DFT results

rev-vdW-DF2 run on HfSi (111) surface in Pnma, outer planes as cut: Hf/Si/Hf/Hf at depths of 0.0/0.1/0.4/0.7 Å, axes: 6.9 × 3.8 × 5.2 Å (remark: not checked against measurements) finished: E_vac − E_F = 4.16 eV